Calculations on a Ga atom (bonded to 4 O; 3.33 Å from the defect) at an O vacancy holding two H (charge +2; as one H on metal and a hydroxyl; the missing O was bonded to 2 In and 1 Ga; nearest metals Ga at 1.9 Å, In at 2.3 Å, In at 2.4 Å, In at 3.4 Å and Ga at 3.5 Å) in amorphous indium-gallium oxide (1:2 In:Ga) with HSE06 on r²SCAN geometries (remark: such values missed their lab check; a learned potential made the glass; includes a lasting rearrangement of the glass) yield a NQCC C_Q for Ga-71 of 3.3 MHz.